Computed values

LAK gives SrCaB4C4 (P4/nbm) (remark: doubtful: it includes the strain energy of another functional's geometry) a configurational energy (I422 ordering taken as zero) of -13.48 meV atom⁻¹.